Simulation summary

Q: What does DD-r²SCAN give for a defect pair of an O vacancy and substitutional C on the O site ($\mathrm{V_{O}}$–$\mathrm{C_{O}}$) in o-hafnium dioxide (space group Pca2$_1$, #29) (lowest-energy configuration for each charge state) (remark: its two charges lie on unlike sites or axes; not checked against measurements)?
A: The trap level E$_t$ − E$_v$ (2−/4−) is 6.10 eV, the pressure coefficient of ε(-2/-4) − E$_V$ is 16 meV/GPa and the pressure dependence of the (-2/-4) level depth below E$_C$, d(E$_C$ − E$_T$)/dP is -5 meV/GPa.